Calculated properties

Q: What does r²SCAN with HSE06 band edges give for Se vacancy in Li2ZnSnSe4 [Pc] (site 2a at 0.87 0.35 0.75) (remark: further charges may be stable)?
A: The ε(+/2+) − Ev is 0.57 eV, the Ec − ε(+/2+) is 2.00 eV, the ε(0/+) − Ev is 0.77 eV and the Ec − ε(0/+) is 1.80 eV.

Q: What does DFT-r2SCAN give for a BaCu2Si(10-11) slab [R-3m, no. 166] (outermost layer Cu, subsurface Ba and, on the other side, outermost layer Si, subsurface Cu)?
A: The avg. surface energy γs is 1.09 J m-2 and the mean tensile surface stress τ (in-plane average) is 0.0 N/m.

Task: estimate the DFT-r2SCAN result for a randomly substituted solid solution of Cu2Zn0.75Mg0.25SiS4 [Pmn2_1, no. 31].
Answer: mixing enthalpy 0.8 meV atom⁻¹, regular solution parameter Ω 0.036 eV per shared site, crystallographic density Dx 3.88 g/cc and V/V_Vegard − 1 0.0 %

Q: What does r²SCAN with HSE06 band edges give for scandium on the beryllium site in BeCN2 [I-42d, no. 122] (at the chemical potentials of the host's decomposition phases)?
A: The energy of defect formation with the Fermi level at the gap centre is 2.26 eV.

Q: What does DFT-r2SCAN give for the (111) surface of ScRh3B [Pm-3m] (ending in ScRh3 over B)?
A: The workfunction is 4.58 eV.

Q: What does DFT-HSE06 give for the barium vacancy in Ba3MgNb2O9 [P-3m1, no. 164] (crystallographic site 2d, x/a = 1/3, y/b = 2/3, z/c = 0.33)?
A: The ε(+/2+) − Ev is 0.59 eV and the Ec − ε(+/2+) is 3.68 eV.

Task: estimate the DFT-r2SCAN result for a Lu2O3(110) slab [Ia-3, no. 206] (outermost layer O, subsurface LuO, from the bulk band edges).
Answer: ionization potential (IP) 5.21 eV

Q: What does r²SCAN+rVV10 with HSE06 band edges give for the chlorine vacancy in Mg(NH3)2Cl2 [C2/m, no. 12] (at the chemical potentials of the host's decomposition phases) (remark: The perfect crystal gains by a distortion that a defect or a carrier set off in another calculation, so it is probably unstable at 0 K, and these numbers are for the undistorted form)?
A: The formation energy E_f of the defect with charge +1 for a Fermi level at the top of the valence band is -2.59 eV, the formation energy E_f of the defect with charge 0 for a Fermi level at the top of the valence band is 2.10 eV and the formation energy E_f of the defect with charge -1 for a Fermi level at the top of the valence band is 7.67 eV.